Simulation summary

## LiLuFeH6 (F-43m), temperature: 300
DFT (r2SCAN) results
largest eigenvalue of κ$_{lat}$ (r2SCAN, phonon BTE, T = 300 K): 6.15 W/mK
direction-averaged phonon thermal conductivity of the isotopically pure crystal at 300 K from the Boltzmann transport equation with r2SCAN: 6.19 W/mK
r2SCAN BTE 4ph share of heat-carrying phonon scattering at T = 300 K: 12.0 %
phonon mean free path at 50% cumulative lattice thermal conductivity at 300 K (BTE, r2SCAN): 42.0 nm
r2SCAN phonon thermal conductivity in the a direction at 300 K from Boltzmann transport theory: 6.15 W/mK
κ$_{ph}$(300 K) parallel to b from the Peierls–Boltzmann equation at the r²SCAN level: 6.15 W/mK

## chalcopyrite magnesium silicon phosphide (I$\bar{4}$2d, no. 122), temperature: 300
DFT (r2SCAN) results
largest eigenvalue of κ$_{lat}$ (r2SCAN, phonon BTE, T = 300 K): 26.60 W/mK
direction-averaged phonon thermal conductivity of the isotopically pure crystal at 300 K from the Boltzmann transport equation with r2SCAN: 27.02 W/mK
r2SCAN BTE 4ph share of heat-carrying phonon scattering at T = 300 K: 6.5 %
phonon mean free path at 50% cumulative lattice thermal conductivity at 300 K (BTE, r2SCAN): 200.3 nm
r2SCAN phonon thermal conductivity in the a direction at 300 K from Boltzmann transport theory: 26.60 W/mK
κ$_{ph}$(300 K) parallel to b from the Peierls–Boltzmann equation at the r²SCAN level: 26.60 W/mK